DFT results

Formula  Space group  Functional  Result
KPuS2O8  P-1  r²SCAN  effective electron mass at 27° to the [1−1−1] direction 39 m_0
NdSb5O12  R-3m  r²SCAN  ab-plane effective electron mass 1.3 m_0; electron m* (∥ c) 1.8 m_0
Tl2PdBr2Cl2  Cmmm  r2SCAN+rVV10  a-axis electron effective mass 0.47 m_0; me*[010] 0.63 m_0; electron m* (∥ c) 3.4 m_0
potassium chromium rhodium selenide (K3CrRh2Se6)  C2/m  r²SCAN  a-axis electron effective mass 0.45 m_0; me*[010] 0.49 m_0; conduction-band effective mass normal to the (001) plane 1.1 m_0